First-principles data

Calculations on Sr2FeCuP2 (P-6m2) with DFT (PBEsol) (remark: not the ground state) yield a bulk modulus B of 71 GPa.
With hybrid DFT (HSE06), we obtain for Tl3ZnAsSe4 (P1) (+0.5% (001) biaxial strain) a theoretical lowest direct bandgap of 0.773 eV, a ΔE vs. the undeformed cell of 0.216 meV/atom and a mean in-plane normal stress in the tension-positive convention of 0.265 GPa.